Calculated properties

compound; symmetry; method; result; measured
Co2NiRu; R3m; MACE-MPA-0 (machine-learned potential); "GH 118.6 GPa; Young's modulus (Voigt–Reuss–Hill average) 302.4 GPa; C11 416.0 GPa; C12 163.9 GPa; C13 114.5 GPa; C33 403.6 GPa"; -
zinc-blende ZnS; F-43m; PBE; "GH 32.92 GPa; Young's modulus (Voigt–Reuss–Hill average) 85.09 GPa; C11 95.22 GPa; C12 54.87 GPa; C44 45.70 GPa"; shear modulus 31.2 GPa (β), Young's modulus 74.5 GPa (Cleartran), C11 98.1 GPa (zinc blende), C12 65 GPa (sphalerite, single crystal, 298 K), C44 44.83 GPa (cubic, single crystal, 300 K, ultrasonic)